zinc-blende cadmium(II) telluride, antimony-for-cadmium substitution (Sb$_\text{Cd}$), N↑ − N↓ equivalent to 0 μB at q = +1 and 1 μB at q = 0 / HISS (remark: this method missed its lab check) / transition level above valence band (+1/0) 1.48 eV / transition level below conduction band (+1/0) 0.37 eV
h-BN (P63/mmc), Al on B's site next to O on N's site, at the measured lattice, charge +1, atom: Al with 3 N at 1.74 to 2.01 Å and 1 O at 1.79 Å, part of the defect / r2SCAN / Bader charge of Al (ground state) 2.42 e
cubic V (vanadium metal) (Im$\bar{3}$m, no. 229), stretched along [111], otherwise unconstrained / r2SCAN (remark: past the first instability in r2SCAN) / shortest V-V distance (among the unstrained crystal's neighbours, at the highest stress) 2.5 Å / longest V-V distance (among the unstrained crystal's neighbours, at the highest stress) 3.55 Å
(V_N + F) near the interface of polar-oriented Al$_{0.25}$Ga$_{0.75}$N with overlying Si$_{3}$N$_{4}$, 3.9 Å deep in Al$_{0.25}$Ga$_{0.75}$N, measured from interface 1, its cation face (0001) adjoining Si$_{3}$N$_{4}$ / TASK (remark: one site in one model; shallow levels aren't counted) / stable charge with the Fermi level at the VBM of Al0.25Ga0.75N 2 e / stable charge with the Fermi level at the CBM of Al0.25Ga0.75N 0.00 e
amorphous GaZnO_x (Ga/Zn = 1/1), Ga atom (neighbours O at 1.84, 1.84, 1.85 and 1.85 Å; nearest metal Zn at 2.89 Å; 4.41 Å from the defect) at an O vacancy holding one H (charge 0; as H on metal; the missing O was bonded to 1 Ga and 3 Zn; nearest metals Zn at 1.7 Å, Zn at 2.0 Å, Ga at 2.2 Å, Zn at 2.7 Å and Zn at 3.0 Å) / HSE06 on r2SCAN geometries (remark: not checked against measurements; a learned potential made the glass; it may ionize in a larger cell; this method's Ga and In couplings were 30 to 70% too small in two measured radicals; the isotropic part lacks core polarization; this form is never the stable one in HSE06) / isotropic ⁶⁹Ga hyperfine coupling 63.9 MHz / principal ⁶⁹Ga hyperfine value (smallest in size) 61.8 MHz / principal ⁶⁹Ga hyperfine value (middle in size) 62.4 MHz / principal ⁶⁹Ga hyperfine value (largest in size) 67.6 MHz
breaking of the Al-O bond in a cluster model of Al2O3, AlCl2(H2O)-OAl(OH)2(H2O), on reaction with HCl in the aqueous phase, reactants plus 3 explicit H2O, preformed etchant complex conc. 1 M, incoming group attaches to the metal first / ωB97M-V/C-PCM//B3LYP-D4 (remark: this method missed its lab check; the change with temperature is unreliable; the metal has fewer neighbors than in many solids, so may react far more easily than its film; the metal may hold too few waters; ωB97M-V's barriers on metals are below measured ones; forms with a further bridge, which can be much lower, were left out) / log10 of the Eyring rate per bond in s⁻¹ (80 °C, 1 mol/L of preassociated etchant) 3.9
m-hafnium(IV) oxide, lutetium-for-hafnium substitution next to a sulfur-for-oxygen substitution (Lu$_\text{Hf}$–S$_\text{O}$), net charge +1, at the O lattice position having 3 Hf atoms 2.04 to 2.14 Å away / r2SCAN (remark: such values missed their lab check) / initial-state O 1s binding-energy shift from the perfect crystal (one atom 3.2 Å from the defect's centre, the highest in value of 3 sorts there) 0.33 eV / initial-state O 1s binding-energy shift from the perfect crystal (one atom 3.3 Å from the defect's centre) 0.44 eV / initial-state O 1s binding-energy shift from the perfect crystal (one atom 3.4 Å from the defect's centre) 0.16 eV / initial-state O 1s binding-energy shift from the perfect crystal (one atom 3.7 Å from the defect's centre) 0.14 eV / initial-state O 1s binding-energy shift from the perfect crystal (one atom 3.8 Å from the defect's centre) 0.10 eV / initial-state O 1s binding-energy shift from the perfect crystal (one atom 4.2 Å from the defect's centre) 0.33 eV
Si(100)-(2×1), with one H on each dimer atom, after adding 2.5 HCl per nm², one impact of a neutral 25 eV Ar atom, incidence along the surface normal, lateral distance 0.89 Å to the H atom 0.8 Å below the top and 0.40 Å to the Si atom 2.1 Å below the top, slab temperature 0 K, at peak projectile force / PBEsol on r2SCAN geometries (remark: not checked against measurements; one trajectory, not a mean) / potential energy (relative to the slab at rest and the projectile far away) 10.96 eV